First-principles data

DD-RSH-CAM run on ordered In0.5Al0.5P (space group P-4m2, no. 115), Re atom occupying an Al lattice site (ReAl) finished: d_min(Re–P), q = +2 = 2.30 angstrom, off-center distance of the Re dopant, charge state +2 = 0.01 angstrom, d_min(Re–P), q = +1 = 2.30 angstrom, off-center distance of the Re dopant, charge state +1 = 0.01 angstrom, d_min(Re–P), q = 0 = 2.31 angstrom, off-center distance of the Re dopant, charge state 0 = 0.01 angstrom